* scission of surface-bound CH2C(O)CHC(C)O into surface-bound CH2C(CH)O and CCO on Ru(0001): harmonic transition-state theory on RPBE//rev-vdW-DF2 log10 k_f(200 °C) in s⁻¹ 7.9, log10 k_f(300 °C) in s⁻¹ 9.1, log10 k_f(400 °C) in s⁻¹ 9.9, common logarithm of the rate constant of the back reaction in s⁻¹ per site, at 300 °C and unit coverages 4.4
* CNH2(ads) → CNH(ads) + H(ads) on the Rh(111) surface: harmonic transition-state theory on rev-vdW-DF2 (remark: this method missed its lab check on barriers) log10 k_f(200 °C) in s⁻¹ -0.4, log10 k_f(300 °C) in s⁻¹ 1.8, log10 k_f(400 °C) in s⁻¹ 3.4, common logarithm of the rate constant of the back reaction in s⁻¹ per site, at 300 °C and unit coverages 3.7
* reaction TiBr* + H* → Ti* + HBr* on Si-terminated C49-TiSi2(021) (axes a < c < b): harmonic transition-state theory on RPBE//rev-vdW-DF2 (remark: only an estimate, as no saddle converged) log10 of the site-normalized forward rate constant in s⁻¹ at unit coverages, 200 °C -10.7, log10 of the site-normalized forward rate constant in s⁻¹ at unit coverages, 300 °C -6.5, log10 of the site-normalized forward rate constant in s⁻¹ at unit coverages, 400 °C -3.5, common logarithm of the rate constant of the back reaction in s⁻¹ per site, at 300 °C and unit coverages 12.5
* HI* → H* + I* on Mo(111): harmonic transition-state theory on r²SCAN+rVV10//rev-vdW-DF2 (remark: the same calculation in rev-vdW-DF2 missed its lab check on barriers) log10 k_f(200 °C) in s⁻¹ 12.0, log10 k_f(300 °C) in s⁻¹ 12.2, log10 k_f(400 °C) in s⁻¹ 12.3, common logarithm of the rate constant of the back reaction in s⁻¹ per site, at 300 °C and unit coverages -11.0, log10 of the reaction probability per incident gas molecule at 300 °C 0.0
* the reaction CH2C* → CHC* + H* on Ir(111): harmonic transition-state theory on r²SCAN+rVV10//rev-vdW-DF2 (remark: the same calculation in rev-vdW-DF2 missed its lab check on barriers) log10 k_f(200 °C) in s⁻¹ -0.4, log10 k_f(300 °C) in s⁻¹ 2.0, log10 k_f(400 °C) in s⁻¹ 3.8, common logarithm of the rate constant of the back reaction in s⁻¹ per site, at 300 °C and unit coverages 5.4
* decomposition SiH2I* → SiHI* + H* over Si-terminated PtSi(011), indexed with b < a < c: harmonic transition-state theory on optB88-vdW//rev-vdW-DF2 (remark: the same calculation in rev-vdW-DF2 missed its lab check on barriers) log10 k_f(200 °C) in s⁻¹ 6.6, log10 k_f(300 °C) in s⁻¹ 7.6, log10 k_f(400 °C) in s⁻¹ 8.3, common logarithm of the rate constant of the back reaction in s⁻¹ per site, at 300 °C and unit coverages 5.4
* the reaction Cu(P(CH3)3)* → Cu* + P(CH3)3* on Al-terminated θ-CuAl2(001): harmonic transition-state theory on r²SCAN+rVV10//rev-vdW-DF2 (remark: the same calculation in rev-vdW-DF2 missed its lab check on barriers) log10 k_f(200 °C) in s⁻¹ 2.9, log10 k_f(300 °C) in s⁻¹ 4.6, log10 k_f(400 °C) in s⁻¹ 5.8
* reaction Co(tmeda)Cl2* + SiCl3* → Co(tmeda)Cl* + SiCl4* on Co/Si-terminated CoSi(100), tmeda: tetramethylethylenediamine: harmonic transition-state theory on rev-vdW-DF2 (remark: this method missed its lab check on barriers; the saddle has no imaginary mode on a rigid slab; the barrier may be far too high, as the path may not begin at the reactant's lowest pose) log10 of the site-normalized forward rate constant in s⁻¹ at unit coverages, 200 °C -8.3, log10 of the site-normalized forward rate constant in s⁻¹ at unit coverages, 300 °C -4.4, log10 of the site-normalized forward rate constant in s⁻¹ at unit coverages, 400 °C -1.7, common logarithm of the rate constant of the back reaction in s⁻¹ per site, at 300 °C and unit coverages 8.1
* Br atom transfer from adsorbed AlH(CH3)2Br to the Al-terminated Al3Ti(110) surface, leaving AlH(CH3)2*: harmonic transition-state theory on rev-vdW-DF2 (remark: this method missed its lab check on barriers) log10 k_f(200 °C) in s⁻¹ 11.2, log10 k_f(300 °C) in s⁻¹ 11.5, log10 k_f(400 °C) in s⁻¹ 11.7, common logarithm of the rate constant of the back reaction in s⁻¹ per site, at 300 °C and unit coverages 11.6
* elementary step CH2NH2* → CH2* + NH2* over the Si termination of hexagonal MoSi2(10-11): harmonic transition-state theory on optB88-vdW//rev-vdW-DF2 (remark: the same calculation in rev-vdW-DF2 missed its lab check on barriers; the surface itself rearranges) log10 k_f(200 °C) in s⁻¹ 2.4, log10 k_f(300 °C) in s⁻¹ 4.5, log10 k_f(400 °C) in s⁻¹ 5.9
* CH2C(C)C(ads) → CHC(C)C(ads) + H(ads) on the Ni(111) surface: harmonic transition-state theory on r²SCAN+rVV10//rev-vdW-DF2 (remark: the same calculation in rev-vdW-DF2 missed its lab check on barriers) log10 k_f(200 °C) in s⁻¹ 3.9, log10 k_f(300 °C) in s⁻¹ 5.4, log10 k_f(400 °C) in s⁻¹ 6.5, common logarithm of the rate constant of the back reaction in s⁻¹ per site, at 300 °C and unit coverages 8.5
* *CCHCH(O)CH2CC + *O → *CCCH2CH(O)CC + *OH on W(110): harmonic transition-state theory on rev-vdW-DF2 (remark: this method missed its lab check on barriers) log10 of the site-normalized forward rate constant in s⁻¹ at unit coverages, 200 °C -6.0, log10 of the site-normalized forward rate constant in s⁻¹ at unit coverages, 300 °C -2.6, log10 of the site-normalized forward rate constant in s⁻¹ at unit coverages, 400 °C -0.2, common logarithm of the rate constant of the back reaction in s⁻¹ per site, at 300 °C and unit coverages 6.6
* the reaction CH3N(C)CHCN(CH)CH3* → CH3N(C)CHCN(C)CH3* + H* on Co(0001): harmonic transition-state theory on RPBE//rev-vdW-DF2 log10 k_f(200 °C) in s⁻¹ 11.2, log10 k_f(300 °C) in s⁻¹ 11.6, log10 k_f(400 °C) in s⁻¹ 11.9, common logarithm of the rate constant of the back reaction in s⁻¹ per site, at 300 °C and unit coverages 8.1
* decomposition of chemisorbed or physisorbed CH2 to surface-bound CH and H on N/Ti-terminated TiN(100): harmonic transition-state theory on r²SCAN+rVV10//rev-vdW-DF2 (remark: the same calculation in rev-vdW-DF2 missed its lab check on barriers) log10 k_f(200 °C) in s⁻¹ 2.8, log10 k_f(300 °C) in s⁻¹ 4.6, log10 k_f(400 °C) in s⁻¹ 5.8, common logarithm of the rate constant of the back reaction in s⁻¹ per site, at 300 °C and unit coverages 9.0
* reaction chain-C6* → 2 CCC* on Ru/Si-terminated CsCl-type RuSi(110), chain-C6: a chain of bare carbon atoms: harmonic transition-state theory on RPBE//rev-vdW-DF2 log10 k_f(200 °C) in s⁻¹ -6.9, log10 k_f(300 °C) in s⁻¹ -3.5, log10 k_f(400 °C) in s⁻¹ -1.1, common logarithm of the rate constant of the back reaction in s⁻¹ per site, at 300 °C and unit coverages 5.6
* SiHI(a) → SiI(a) + H(a) on the Si-terminated (112) face of the tetragonal polymorph of WSi2: harmonic transition-state theory on optB88-vdW//rev-vdW-DF2 (remark: the same calculation in rev-vdW-DF2 missed its lab check on barriers; the barrier may be too low, as DFT didn't follow the whole path) log10 k_f(200 °C) in s⁻¹ 6.8, log10 k_f(300 °C) in s⁻¹ 7.9, log10 k_f(400 °C) in s⁻¹ 8.6, common logarithm of the rate constant of the back reaction in s⁻¹ per site, at 300 °C and unit coverages 6.3